DFT results

compound & space group & system & theory & result \\
\hline
tetragonal aluminum sulfide Al2S3 & I41/amd, #141 & - & DFT-r2SCAN & BTE-calculated LTC along the a axis at 300 K using r2SCAN 6.15 W/mK; κ_ph(300 K) parallel to b from the Peierls–Boltzmann equation at the r²SCAN level 6.15 W/mK; lattice thermal conductivity along [001] at 300 K obtained by solving the BTE with r2SCAN force constants 5.83 W/mK; κ-weighted median phonon MFP (r2SCAN, BTE, 300 K) 70.4 nm; directionally averaged lattice thermal conductivity κ_l at 300 K for a monoisotopic composition (Peierls–Boltzmann equation, r2SCAN) 6.06 W/mK; 4-phonon to total scattering rate ratio for heat-carrying modes (phonon BTE, r2SCAN, 300 K) 3.5 % \\
ZrRhIn & P-62m & (10-11) surface & DFT-r2SCAN & surface energy 1.6 J/m2 \\
orthorhombic potassium gallium oxide KGaO2 & Pbca, #61 & temperature: 300 & Boltzmann equation in PET-MAD, on a structure that the potential relaxed and DFT didn't & average lattice thermal conductivity at 300 K from the Boltzmann transport equation with a machine-learned potential 1.24 W/mK; isotopically pure mean κ_L at 300 K (MLIP, BTE) 1.24 W/mK; MLIP-BTE average phonon linewidth normalized by frequency at 300 K 6.18 %; proportion of heat-carrying phonon scattering due to 4-phonon interactions at 300 K (Peierls-Boltzmann equation, machine-learning force field) 20.4 %; thermal-conductivity-weighted median phonon mean free path at 300 K from the BTE with a machine-learning interatomic potential 4.3 nm \\
GaAsSe4 & I-4 & - & DFT-HSE06 & theoretical energy band gap 1.5 eV \\
KGeSb & R3m & - & r²SCAN+rVV10 & magnetic moment 0.0 μ_B/atom \\
tetragonal zinc molybdenum oxide Zn3MoO4 & P42/mmc, #131 & temperature: 300 & r²SCAN+U & four-phonon scattering fraction for heat-carrying modes at 300 K from the Boltzmann transport equation with r2SCAN+U 11.9 %; phonon mean free path at 50% cumulative lattice thermal conductivity at 300 K (BTE, r2SCAN+U) 57.7 nm; relative increase in r²SCAN+U κ_ph at T = 300 K with isotope scattering switched off 9.5 % \\
trigonal nickel manganese chromium oxide Ni2Mn2Cr2O9 & P-3c1, #165 & - & r²SCAN+U & E_form -1.9 eV per atom \\
rhombohedral ZnAl4 intermetallic & R-3m, #166 & - & DFT-r2SCAN & bulk elastic modulus 92 GPa \\
cubic CoZn intermetallic & Pm-3m, #221 & spin polarization neglected & DFT-r2SCAN & ρ 9.07 g/cm³; E_coh 2.92 eV per atom; N(E_F) 0.978 per eV per atom \\
tetragonal PbBiZrNbO7 & P41, #76 & (100) facet & DFT-r2SCAN & valence band maximum below the vacuum level 6.1 eV \\
orthorhombic beryllium cobalt oxide BeCo2O4 & Imma, #74 & - & DFT-HSE06 & aa component of the lattice thermal conductivity tensor at 300 K (phonon Boltzmann equation, DFT-HSE06) 43.24 W/mK; b-axis lattice thermal conductivity at 300 K (HSE06, phonon BTE) 33.26 W/mK; lattice part of the thermal conductivity parallel to c at 300 K (Boltzmann transport theory, HSE06 hybrid DFT) 36.37 W/mK; HSE06 BTE mean free path Λ_50 at 50% thermal conductivity accumulation at 300 K 97.8 nm; direction-averaged LTC in the isotopically pure limit at 300 K (phonon BTE at the HSE06 level) 37.67 W/mK; relative weight of the four-phonon channel in the scattering of phonons that carry heat, from HSE06-based Boltzmann transport at 300 K 2.0 % \\
rhombohedral niobium rhodium carbide Nb2RhC & R-3m, #166 & - & DFT-PBEsol & E_form -0.5 eV per atom \\
monoclinic bismuth scandium chloride BiScCl6 & C2, #5 & - & Meep, on r²SCAN with the gap of HSE06 & extinction ratio of the wire grid at 193 nm 48.2 dB; WGP transmittance at 193 nm 28 % \\
orthorhombic CdIn2GeN4 & Pmn21, #31 & - & DD-r²SCANH with spin-orbit coupling & bandgap difference (lowest direct − fundamental, DD-r2SCANH) 0.00 eV \\
cubic HgTe & F-43m, #216 & - & Boltzmann transport at a constant relaxation time (r²SCAN's bands fitted to HSE06's, with spin-orbit coupling) & Fermi surface complexity factor at 300 K for a hole concentration of 10²⁰ cm⁻³ 1.3 \\
tetragonal lead lanthanum zinc sulfide PbLa2ZnS5 & I4/mcm, #140 & - & DFT-r2SCAN & magnetic moment 0.0 μ_B/atom \\
tetragonal tantalum rhenium manganese boride TaReMnB2 & P4/mbm, #127 & - & DFT-r2SCAN & largest local moment 2.61 μB; spontaneous magnetization 0.00 T; absolute DOS spin polarization at E_F 0.00 %; energy advantage of parallel spin alignment over the best alternative arrangement -51 meV per magnetic atom \\
orthorhombic Sn2Ge3SiO12 & Cmm2, #35 & (221) facet & DFT-r2SCAN & surface energy 1.1 J/m2 \\
full-Heusler Fe2TaGa & - & - & DFT-r2SCAN & bulk elastic modulus 160 GPa \\
Li8Cu16GaSi7 & Fm-3m & - & DFT-r2SCAN & width of the transparency window above the lowest plasmon 0.00 eV; photon-energy span of the hyperbolic band 0.00 eV; chroma in the L*a*b* color space 48; L* 63; a* value 48; yellowness (b*) -6 \\
monoclinic Mo4Te5Se3 & Pm, #6 & - & r²SCAN+rVV10 & volume 24 Å³ per atom \\
tetragonal magnesium zinc sulfide MgZnS2 & I-42d, #122 & - & DFT-r2SCAN & electronic contribution to the dielectric constant from r2SCAN 4.50 \\
rhombohedral AlSi2As & R3m, #160 & - & DFT-r2SCAN & magnetic moment 0.0 μ_B/atom \\
LiPd2Si & Fm-3m & spin-orbit: if heavy & DFT-r2SCAN & logarithmic average phonon frequency ω_log in r2SCAN, including any spin-orbit correction 13.6 meV; clean-limit London penetration depth (r2SCAN, with any spin-orbit correction) 31 nm; clean-limit coherence length (r2SCAN, with any SOC correction) 767 nm; superconducting gap variation across the Fermi surface (r2SCAN, SOC-corrected where applicable) 71 %; electron–phonon coupling constant times mean square phonon energy (r2SCAN, including any spin–orbit correction) 192 meV² \\